Calculated properties

Within r²SCAN, GdS2 (P2_1/c) is found to have a theoretical least direct gap of 1.42 eV.
Cs2CuS4V (Fddd) was studied in GGA-PBE, where its volume equals 31 Å³ per atom.